Calculated properties

Formula & Space group & Case & Functional & Remark & Result \\
\hline
rhombohedral K3Ir2O6 & R-3 & - & r2SCAN meta-GGA & - & calculated largest energy gap near the Fermi level 0.257 eV; calculated highest occupied to lowest unoccupied eigenvalue gap 0.061 eV \\
La4PoTe3 & Pm-3m & - & r2SCAN meta-GGA & - & transverse elastic wave velocity in the polycrystal 1.803 km/s; θ_D from elastic constants 184.2 K \\
tetragonal YSc2Ir3(110) slab & P4/mmm & t_film = 9.1 Å & DFT (PBEsol) & - & work function 4.00 eV \\
triclinic AgPt3Au4Al8 & P1 & - & DFT (PBEsol) & doubtful: it relaxed to a cell whose proportions differ from the given one's by over 8% & DOS near E_F (about ±0.4 eV) 0.209 states/eV per atom; ΔH_mix relative to AgAuAl2 (P-1) and PtAuAl2 (P-1) -6.834 meV/atom \\
rhombohedral niobium disulphide & R-3m & atomically thin sheet, 4 ML & r2SCAN+rVV10 & - & DOS near E_F (about ±0.2 eV) 0.606 states/eV per atom \\
trigonal BaSr2Pb2Nb4O15 & P3m1 & - & HSE06 hybrid DFT & - & crystallographic density D_x 6.811 g/cm3; mean nearest-neighbor separation 2.048 Å; lattice constant a 5.695 Å; lattice parameter c 11.62 Å; mean interatomic distance between barium and its 12 nearest neighbouring atoms 2.911 Å; mean interatomic distance between strontium and its 12 nearest neighbouring atoms 2.826 Å \\
lithium niobate-type zinc metagermanate & - & Re on the Ge site (ReGe), on 1 of 8 sublattice sites & N12 & doubtful: it includes the strain energy of another functional's geometry & substitution energy 2.39 eV \\
monoclinic RbAuZnS2 & C2/m & - & r2SCAN meta-GGA & - & lattice constant a 6.075 Å; cell parameter along the b axis 13.11 Å; lattice parameter c 6.336 Å \\